r²SCAN+SOC predicts that VPdIr2Pt2 (space group C2/m) (1 + 1 superlattice) (remark: doubtful: it includes the strain energy of another functional's geometry) has a ΔHf of -0.2 eV/atom. DFT (r2SCAN) gives CaCuAuSn2 (space group No. 10) (1:1 superlattice) a mean Cu–neighbor distance (6 nearest neighbors) of 2.691 angstrom and a mean Au–neighbor distance (6 nearest neighbors) of 2.705 angstrom. rVV10 predicts that a two-dimensional structure of Ni3GeTe2 (bilayer, 180° twist, Te on top of Te) has a near-Fermi-level density of states (DOS, window half-width ≈ 0.2 eV) of 0.642 states/eV per atom and a bilayer binding energy of 0.395 J m⁻². DFT (r2SCAN) gives MnCdSe2 (space group No. 164) (1:1 superlattice) (remark: doubtful) a hole effective mass mh* harmonically averaged over directions of 0.542 m_0. MACE-MPA-0 (machine-learned potential) gives Pt3Au (space group No. 221) a ΔHf of 0.1 eV/atom. DFT-PBEsol predicts that Sr2H2O2ClBr (space group P3m1) has a volume per atom of 19 Å³ per atom. vdW-DF gives LaCoIn2Bi (space group No. 123) a K0 of 50 GPa. DFT (r2SCAN) gives BiSbNb2O8 (space group No. 8) (1:1 superlattice) a mean Bi–neighbor distance (7 nearest neighbors) of 2.479 angstrom and a mean Sb–neighbor distance (7 nearest neighbors) of 2.414 angstrom. r²SCAN+rVV10 predicts that tin monoxide (space group No. 31) has an electron effective mass of 0.34 m_0. DFT-PBEsol predicts that TiCo3 (space group No. 139) (remark: doubtful) has an average nearest-neighbor distance ⟨dNN⟩ of 2.476 angstrom and a c-axis lattice parameter of 14.17 angstrom. DFT (r2SCAN) gives tetragonal barium molybdate a ΔHf of -2.8 eV/atom. When it is measured, the formation enthalpy is -373.8 kcal/mol (298 K). DFT (r2SCAN) gives BaCaAg4Ge4 (space group No. 123) (1:1 superlattice) a crystallographic density Dx of 6.886 g cm⁻³, an average nearest-neighbor distance ⟨dNN⟩ of 2.723 angstrom, a lattice parameter a of 4.484 angstrom, a c-axis lattice parameter of 10.79 angstrom, a mean Ba–neighbor distance (16 nearest neighbors) of 3.493 angstrom and a mean Ca–neighbor distance (16 nearest neighbors) of 3.416 angstrom.